First-principles data

crystal & space group & system & functional & remark & calculated band-gap energy [eV] & observed \\
\hline
CsScH2P2O8 & P21/c & +4.5% uniaxial strain along [100] & HSEsol+SOC & - & 6.8 & - \\
MnSTe & F-43m & - & AM05 & - & 0.0 & - \\
AgAu3O4 & P-1 & P-1 order with 46% unlike pairs & SOGGA & - & 0.0 & - \\
H-type La2Si2O7 & - & uniaxially strained by -1.6% along [010] & HSE06 & - & 6.9 & - \\
Ruddlesden–Popper Sr3V2O7 & - & uniaxial strain ∥ [100]: +3.6%, transverse dimensions constant & PBEsol+DMFT & - & 0.0 & - \\
YB6 & Pm-3m & under biaxial strain of -2% in the (110) plane & MVS & - & 0.0 & - \\
Ag2CoSiTe4 & I-4 & - & MGGAC & not the ground state & 0.9 & - \\
Zr2PdSi2 & C2/m & - & SOGGA & - & 0.0 & - \\
Sr2YBiO2Te3 & Cm & under biaxial strain of -1.2% in the (001) plane & r2SCAN & - & 2.1 & - \\
Ag2Al2SeS3 & C2 & - & PBEsol+D3 & - & 1.9 & - \\
BaSrCa2Bi2O & I4mm & - & DD-RSH-CAM & - & 1.1 & - \\
RuIr8 & I4/mmm & - & vdW-DF2 & - & 0.0 & - \\
BaPbTa2S6 & P4/mmm & - & PBEsol & - & 0.0 & - \\
Ni3Ag6InSb & Cm & uniaxially strained by -0.5% along [010] & HSE06 & - & 0.0 & - \\
SiC & P-4m2 & +1% biaxial strain parallel to (001), zero out-of-plane strain & HSE06 & - & 0.0 & unstrained SiC (hexagonal, P63mc): band gap 3.26 eV \\
LuSc2ZnN & P4/mmm & - & LDA+U+SOC & - & 0.0 & - \\
post-perovskite MgSiO3 & - & - & DD-RSH-CAM & - & 9.0 & MgSiO3 (enstatite, Pbca): band gap 8.8 eV (300 K, normal-incidence specular reflectance) \\
BaSrO2 & P-6m2 & uniaxially strained by +1% along [11-20] & HSE06@PBE & - & 4.3 & - \\
TaNb2Ni2Al7 & Cm & 16 GPa & HSE06 & - & 0.0 & - \\
K2NbVS4 & P-6m2 & - & r2SCAN0 & - & 1.2 & - \\
Sb2InSn & P4/mmm & under biaxial strain of -1% in the (001) plane & HSE06 & - & 0.0 & - \\
C7H3F2Sb & P21/m & - & LDA & - & 0.0 & - \\
Sc4P2SbAsO16 & Immm & - & mBJ & - & 2.7 & - \\
TiNbMn4 & F-43m & - & r2SCAN+rVV10 & doubtful & 0.0 & - \\